formula, space group, system, functional, result
CaCo2N2, I4/mcm, -, r²SCAN, cell volume per atom 13.7 A^3/atom
RbAg3S2, C2/m, -, r²SCAN, mh* along b 0.34 m_e; hole effective mass at 26° from the c* axis 2.7 m_e; hole eff. mass (4° from [10−1]) 7.1 m_e
Mn2 Ni1 Pd6, "Fmmm, #69", -, r²SCAN, avg. Bader vol. (Mn) 10.6 Å^3; avg. Bader vol. (Ni) 11.6 Å^3; avg. Bader vol. (Pd) 16.1 Å^3
Ag2 O5 S1, "C2/m, #12", -, r²SCAN, shortest S–O bond length 1.45 Å; shortest Ag–O bond length 2.01 Å
SrCuCoF6, C2, -, r2SCAN+U, modulus of rigidity 22.6 GPa; tensile modulus 61.0 GPa; Poisson's ratio σ 0.35; crystallographic density Dx 4.20 g/cc; bulk modulus under hydrostatic loading 68.6 GPa; A^U 2.0
Al1 Ba1 Si1, "P-6m2, #187", -, r²SCAN, shortest Al–Si bond length 2.49 Å; shortest Ba–Al bond length 3.60 Å
Co5 Ir6 V1, "Immm, #71", Mössbauer hyperfine parameters of 193Ir, r²SCAN, average isomer shift relative to Ir metal 0.79 mm/s
Rh2AuBe3, P4/mmm, -, r²SCAN, Vzz(Rh) 1.89 ×10²¹ V/m²; asymmetry parameter of the electric field gradient at Rh 0.00
N2 O12 Ra3 Si6, "P-3, #147", -, r²SCAN, ΔHf -2.90 eV/atom
V2OF4, C2/c, -, r2SCAN+U, modulus of the oxygen nuclear quadrupole coupling e²Qq/h 0.841 MHz; highest nuclear quadrupole resonance frequency of oxygen 0.249 MHz
Ni5 Pd1 Ti6, "C2/m, #12", -, r²SCAN, number of electrons in occupied 3d states per Ti atom 2.9; normalized first moment of the occupied Ti 3d projected density of states about EF -2.13 eV; number of electrons in occupied 3d states per Ni atom 8.8; normalized first moment of the occupied Ni 3d projected density of states about EF -2.47 eV; number of electrons in occupied 4d states per Pd atom 9.2; normalized first moment of the occupied Pd 4d projected density of states about EF -4.28 eV
La8IrSe4S3, R-3m, -, r2SCAN+rVV10, ΔHf -2.17 eV/atom